According to DFT-r2SCAN, HfY2SiO7 [Cm, No. 8] has a calculated smallest direct gap of 5.479 eV.